compound & symmetry & system & method & remark & result \\
\hline
rhodium aluminide (RhAl) & Pm$\bar{3}$m, cubic & free-standing (110) slab, 1.05 nm thick,, 5 atomic planes, ordered array of 8 H adatoms per nm² on the upper surface & RPBE on rescaled r2SCAN geometries & - & density of states at the Fermi energy per conductor atom 0.299 states/(eV atom) \\
cobalt disilicide (CoSi$_{2}$) & Fm$\bar{3}$m, cubic & H atoms dispersed at random in the lattice interstices, 12.1 for every 100 atomic sites of the perfect crystal & r2SCAN on PBEsol geometries & not fully relaxed & g(E$_{F}$), electronic density of states per atom at the Fermi level 0.22 states/(eV atom) \\
aluminum (Al) & Fm$\bar{3}$m, cubic & free-standing (111) slab, 0.69 nm thick,, 3 atomic planes, ordered array of 7.3 O adatoms per nm² on the upper surface & r2SCAN & - & density of states at the Fermi energy per conductor atom 0.370 states/(eV atom) \\
hafnium nitride (HfN) & Fm$\bar{3}$m, cubic & randomly distributed substitutional Cl on N sites, N-site fraction 6%, overall site fraction 2.9/100 & PBEsol & - & g(E$_{F}$), electronic density of states per atom at the Fermi level 0.32 states/(eV atom) \\
vanadium disilicide (VSi$_{2}$) & P6$_{2}$22, hexagonal & freestanding NW (wire axis ∥ [2$\bar{1}$$\bar{1}$0], D = 0.79 nm), 18 atoms per unit cell, composition V$_{6}$Si$_{12}$ & r2SCAN & partly reconstructed from the ideal cut; magnetic here, unlike the bulk, perhaps spuriously; functionals differ widely on its moments & g(E$_{F}$), electronic density of states per atom at the Fermi level 0.388 states/(eV atom) \\
ruthenium monosilicide (RuSi) & Pm$\bar{3}$m, cubic & freestanding NW (wire axis ∥ [110], D = 0.78 nm), 16 atoms per unit cell, composition Ru$_{8}$Si$_{8}$ & r2SCAN & magnetic here, unlike the bulk, perhaps spuriously & g(E$_{F}$), electronic density of states per atom at the Fermi level 0.561 states/(eV atom) \\
cobalt (Co) & Fm$\bar{3}$m, cubic & free-standing (111) slab, 0.4 nm thick,, number of atomic layers N = 2 & PBEsol & - & g(E$_{F}$), electronic density of states per atom at the Fermi level 0.697 states/(eV atom) \\
CuAl & C2/m, monoclinic & Al lattice sites left vacant at random, Al-site fraction 6%, overall site fraction 3.0/100 & PBEsol & - & g(E$_{F}$), electronic density of states per atom at the Fermi level 0.21 states/(eV atom) \\
nickel disilicide (NiSi$_{2}$) & Fm$\bar{3}$m, cubic & Si lattice sites left vacant at random, Si-site fraction 18%, overall site fraction 12.1/100 & r2SCAN on PBEsol geometries & not fully relaxed & g(E$_{F}$), electronic density of states per atom at the Fermi level 0.29 states/(eV atom) \\
Ru2Al3 & I4/mmm & randomly placed interstitial O atoms, 12.0 per 100 lattice sites & PBEsol & a cell changed shape, which a film might not allow & g(E$_{F}$), electronic density of states per atom at the Fermi level 0.31 states/(eV atom) \\
Au & Fm-3m & free-standing 0.48 nm diameter [110] nanowire, 3 atoms per repeat & r2SCAN & - & g(E$_{F}$), electronic density of states per atom at the Fermi level 0.540 states/(eV atom) \\
molybdenum disilicide (MoSi$_{2}$) & I4/mmm, tetragonal & O atoms dispersed at random in the lattice interstices, 5.8 for every 100 atomic sites of the perfect crystal & LDA on PBEsol geometries & - & g(E$_{F}$), electronic density of states per atom at the Fermi level 0.11 states/(eV atom) \\
Cu$_{3}$Al & Pmmn, orthorhombic & Al lattice sites left vacant at random, Al-site fraction 25%, overall site fraction 6.2/100 & LDA on PBEsol geometries & - & g(E$_{F}$), electronic density of states per atom at the Fermi level 0.31 states/(eV atom) \\
rhodium (Rh) & Fm$\bar{3}$m, cubic & free-standing (111) slab, 0.88 nm thick,, number of atomic layers N = 4 & PBEsol + non-self-consistent spin-orbit coupling on rescaled r2SCAN geometries & - & g(E$_{F}$), electronic density of states per atom at the Fermi level 1.63 states/(eV atom) \\
cobalt monosilicide (CoSi) & P2$_{1}$3, cubic & free-standing (110) slab, 1.24 nm thick,, thickness 24 atomic layers, Si outermost on both faces, cuts 0.58 Å above the Co/Si layer beneath & PBEsol on rescaled r2SCAN geometries & functionals differ widely on its moments & g(E$_{F}$), electronic density of states per atom at the Fermi level 0.592 states/(eV atom) \\
niobium disilicide (NbSi$_{2}$) & P6$_{2}$22, hexagonal & randomly distributed substitutional Si on Nb sites, Nb-site fraction 37%, overall site fraction 12.2/100 & PBEsol & the lattice partly rebuilt itself on relaxing & g(E$_{F}$), electronic density of states per atom at the Fermi level 0.34 states/(eV atom) \\
ruthenium (Ru) & P6$_{3}$/mmc, hexagonal & freestanding NW (wire axis ∥ [2$\bar{1}$$\bar{1}$0], D = 1.51 nm), 36 atoms per period & r2SCAN & magnetic here, unlike the bulk, perhaps spuriously; functionals differ widely on its moments; its moments gain little, and may vanish with more k-points & g(E$_{F}$), electronic density of states per atom at the Fermi level 1.11 states/(eV atom) \\
ZrN & Fm-3m & randomly placed N vacancies, 2.9 per 100 lattice sites, or 6% of the N sites & r2SCAN on PBEsol geometries & - & g(E$_{F}$), electronic density of states per atom at the Fermi level 0.33 states/(eV atom) \\
NiAl & Pm-3m & randomly placed interstitial H atoms, 6.1 per 100 lattice sites & PBEsol & - & g(E$_{F}$), electronic density of states per atom at the Fermi level 0.35 states/(eV atom) \\
zirconium disilicide (ZrSi$_{2}$) & Cmcm, orthorhombic & Si lattice sites left vacant at random, Si-site fraction 9%, overall site fraction 5.9/100 & LDA on PBEsol geometries & - & g(E$_{F}$), electronic density of states per atom at the Fermi level 0.31 states/(eV atom) \\
TiSi2 & Cmcm & free-standing 0.46 nm thick (110) film, 8 atomic layers, both faces Si-terminated and cut 0.40 Å above the next Si layer & RPBE on rescaled r2SCAN geometries & - & g(E$_{F}$), electronic density of states per atom at the Fermi level 0.751 states/(eV atom) \\
ruthenium aluminide (RuAl) & Pm$\bar{3}$m, cubic & O atoms dispersed at random in the lattice interstices, 2.8 for every 100 atomic sites of the perfect crystal & LDA on PBEsol geometries & - & g(E$_{F}$), electronic density of states per atom at the Fermi level 0.75 states/(eV atom) \\
CuAl2 & I4/mcm & free-standing 0.43 nm diameter [100] nanowire, 6 atoms per repeat, as Al4Cu2 & r2SCAN & partly reconstructed from the ideal cut & g(E$_{F}$), electronic density of states per atom at the Fermi level 0.283 states/(eV atom) \\
molybdenum (Mo) & Im$\bar{3}$m, cubic & free-standing (110) slab, 1.78 nm thick,, 8 atomic planes, ordered array of 7.1 F adatoms per nm² on the upper surface & RPBE on rescaled r2SCAN geometries & - & density of states at the Fermi energy per conductor atom 0.722 states/(eV atom) \\